Computed values

1. SnTe in Pnma, Mg_Sn defect, Δμ at the growth limit of lowest defect ΔHf: r2SCAN+rVV10 with HSE06 band edges energy of formation for net charge 0 with the electron chemical potential at the VBM 0.74 eV, energy of formation for net charge -2 with the electron chemical potential at the VBM 2.62 eV
2. CuBiO2 in P21/m, F_O defect, 2e position (0.12, 0.25, 0.7), grown under conditions most conducive to this defect: r2SCAN+rVV10 with HSE06 band edges energy of formation for net charge +1 with the electron chemical potential at the VBM -0.23 eV, energy of formation for net charge -1 with the electron chemical potential at the VBM 3.02 eV
3. SnS2 in Fd-3m, Nb_Sn defect, Δμ at the growth limit of lowest defect ΔHf: r2SCAN with HSE06 band edges (remark: further charges may be stable) energy of formation for net charge +1 with the electron chemical potential at the VBM -0.34 eV, energy of formation for net charge 0 with the electron chemical potential at the VBM 1.01 eV, energy of formation for net charge -1 with the electron chemical potential at the VBM 2.69 eV, energy of formation for net charge -2 with the electron chemical potential at the VBM 5.03 eV, energy of formation for net charge -3 with the electron chemical potential at the VBM 7.59 eV
4. Y2MoO3(SeO3)3 in P-1, Y on Mo's site, in the growth that favours it most: r2SCAN with HSE06 band edges (remark: further charges may be stable) energy of formation for net charge +3 with the electron chemical potential at the VBM 2.77 eV, energy of formation for net charge +2 with the electron chemical potential at the VBM 2.27 eV, energy of formation for net charge +1 with the electron chemical potential at the VBM 4.35 eV, energy of formation for net charge 0 with the electron chemical potential at the VBM 5.81 eV, energy of formation for net charge -1 with the electron chemical potential at the VBM 7.11 eV, energy of formation for net charge -3 with the electron chemical potential at the VBM 12.81 eV
5. sinoite (Si2ON2), C_Si defect, Δμ at the growth limit of lowest defect ΔHf: r2SCAN with HSE06 band edges energy of formation for net charge +2 with the electron chemical potential at the VBM 4.58 eV, energy of formation for net charge +1 with the electron chemical potential at the VBM 3.97 eV, energy of formation for net charge 0 with the electron chemical potential at the VBM 4.51 eV, energy of formation for net charge -1 with the electron chemical potential at the VBM 9.85 eV, energy of formation for net charge -2 with the electron chemical potential at the VBM 14.96 eV
6. CuLiCO3 in P21/c, N_O defect, 4e position (0.14, -0.0, 0.32), grown under conditions most conducive to this defect: r2SCAN with HSE06 band edges (remark: further charges may be stable) energy of formation for net charge 0 with the electron chemical potential at the VBM 2.11 eV, energy of formation for net charge -1 with the electron chemical potential at the VBM 3.56 eV
7. Al2GeSe in I-42d, Se_Al defect, Δμ at the growth limit of lowest defect ΔHf: r2SCAN with HSE06 band edges (remark: further charges may be stable) energy of formation for net charge 0 with the electron chemical potential at the VBM 3.06 eV, energy of formation for net charge -1 with the electron chemical potential at the VBM 3.91 eV
8. ScSiSe3 in R-3, Cl_Se defect, Δμ at the growth limit of lowest defect ΔHf: r2SCAN+rVV10 with HSE06 band edges energy of formation for net charge +1 with the electron chemical potential at the VBM -0.24 eV, energy of formation for net charge -1 with the electron chemical potential at the VBM 3.28 eV
9. MgCu2SiS4 in I-42m, P_Si defect, Δμ at the growth limit of lowest defect ΔHf: r2SCAN with HSE06 band edges energy of formation for net charge +1 with the electron chemical potential at the VBM 0.61 eV, energy of formation for net charge 0 with the electron chemical potential at the VBM 2.37 eV, energy of formation for net charge -1 with the electron chemical potential at the VBM 4.25 eV, energy of formation for net charge -2 with the electron chemical potential at the VBM 7.10 eV, energy of formation for net charge -3 with the electron chemical potential at the VBM 9.51 eV
10. Bi2Ge3O9 in P63/m, Pb on Bi's site, in the growth that favours it most: r2SCAN with HSE06 band edges energy of formation for net charge +1 with the electron chemical potential at the VBM 0.74 eV, energy of formation for net charge 0 with the electron chemical potential at the VBM 1.40 eV, energy of formation for net charge -1 with the electron chemical potential at the VBM 2.62 eV
11. ZnMg5O6 in C2/m, N_O defect, most favourable growth environment for this defect, position 4i, (x, y, z) = (0.25, 0, 0.75): r2SCAN with HSE06 band edges energy of formation for net charge +3 with the electron chemical potential at the VBM 2.63 eV, energy of formation for net charge +2 with the electron chemical potential at the VBM 2.75 eV, energy of formation for net charge 0 with the electron chemical potential at the VBM 3.40 eV, energy of formation for net charge -1 with the electron chemical potential at the VBM 5.54 eV
12. Ba2Ge2Te5 in Pna21, O on Te's site, site 4a at 0.06 0.68 0.95, in the growth that favours it most: r2SCAN+rVV10 with HSE06 band edges energy of formation for net charge +2 with the electron chemical potential at the VBM 1.61 eV, energy of formation for net charge 0 with the electron chemical potential at the VBM 1.13 eV, energy of formation for net charge -1 with the electron chemical potential at the VBM 2.65 eV, energy of formation for net charge -2 with the electron chemical potential at the VBM 3.69 eV
13. BaCl2·H2O in Pnma, Cl_O defect, Δμ at the growth limit of lowest defect ΔHf: r2SCAN with HSE06 band edges energy of formation for net charge +1 with the electron chemical potential at the VBM -0.11 eV, energy of formation for net charge -1 with the electron chemical potential at the VBM 5.38 eV
14. PrOBr in P4/nmm, Zr_Pr defect, Δμ at the growth limit of lowest defect ΔHf: r2SCAN+rVV10 with HSE06 band edges energy of formation for net charge +1 with the electron chemical potential at the VBM -3.03 eV, energy of formation for net charge 0 with the electron chemical potential at the VBM 1.01 eV, energy of formation for net charge -1 with the electron chemical potential at the VBM 6.54 eV
15. BaHfB2O6 in R-3c, H_i defect, Δμ at the growth limit of lowest defect ΔHf: r2SCAN with HSE06 band edges energy of formation for net charge +1 with the electron chemical potential at the VBM -1.66 eV, energy of formation for net charge -1 with the electron chemical potential at the VBM 5.33 eV
16. Rh2ZnSe4 in Fd-3m, Se_i defect, Δμ at the growth limit of lowest defect ΔHf: r2SCAN with HSE06 band edges (remark: further charges may be stable) energy of formation for net charge 0 with the electron chemical potential at the VBM 2.65 eV, energy of formation for net charge -1 with the electron chemical potential at the VBM 4.86 eV
17. Ga4CdSb4Se in R3m, V_Sb defect, 3a (0, 0, 0.95), allowed μi giving the lowest defect ΔHf: r2SCAN+rVV10 with HSE06 band edges (remark: further charges may be stable) energy of formation for net charge -3 with the electron chemical potential at the VBM 4.16 eV
18. GaMg2CuSe4 in I-42m, V_Se defect, Δμ at the growth limit of lowest defect ΔHf: r2SCAN with HSE06 band edges energy of formation for net charge +2 with the electron chemical potential at the VBM 0.89 eV, energy of formation for net charge +1 with the electron chemical potential at the VBM 2.20 eV, energy of formation for net charge 0 with the electron chemical potential at the VBM 2.46 eV, energy of formation for net charge -1 with the electron chemical potential at the VBM 4.84 eV, energy of formation for net charge -2 with the electron chemical potential at the VBM 7.21 eV
19. Sn2Cd2AsP3 in C2, In_Cd defect, Δμ at the growth limit of lowest defect ΔHf: r2SCAN+rVV10 with HSE06 band edges energy of formation for net charge +1 with the electron chemical potential at the VBM -0.55 eV, energy of formation for net charge 0 with the electron chemical potential at the VBM 0.41 eV
20. 2H-MoSe2 in P63/mmc, W on Mo's site, in the growth that favours it most: r2SCAN+rVV10 with HSE06 band edges (remark: further charges may be stable) energy of formation for net charge 0 with the electron chemical potential at the VBM 0.01 eV
21. La(CO3)F in P-62m, F vacancy, site 1a at 0 0 0, in the growth that favours it most: r2SCAN with HSE06 band edges (remark: The perfect crystal gains by a distortion that a defect or a carrier set off in another calculation, so it is probably unstable at 0 K, and these numbers are for the undistorted form; From another starting structure this defect rearranged the whole cell, so a lower form exists, its energies are upper limits, and its levels may be wrong) energy of formation for net charge +1 with the electron chemical potential at the VBM -2.59 eV, energy of formation for net charge 0 with the electron chemical potential at the VBM 2.19 eV, energy of formation for net charge -1 with the electron chemical potential at the VBM 8.01 eV
22. Ruddlesden–Popper In2La2BaO7, Sn_In defect, Δμ at the growth limit of lowest defect ΔHf: r2SCAN with HSE06 band edges (remark: further charges may be stable) energy of formation for net charge +1 with the electron chemical potential at the VBM -2.33 eV, energy of formation for net charge -1 with the electron chemical potential at the VBM 5.81 eV
23. orthorhombic PdS2 in Pbca, F_S defect, Δμ at the growth limit of lowest defect ΔHf: r2SCAN+rVV10 with HSE06 band edges energy of formation for net charge -1 with the electron chemical potential at the VBM 1.77 eV, energy of formation for net charge -2 with the electron chemical potential at the VBM 3.17 eV
24. brownmillerite-type Al2Ca2O5, H_i defect, Δμ at the growth limit of lowest defect ΔHf: r2SCAN with HSE06 band edges energy of formation for net charge +1 with the electron chemical potential at the VBM -1.05 eV, energy of formation for net charge -1 with the electron chemical potential at the VBM 4.65 eV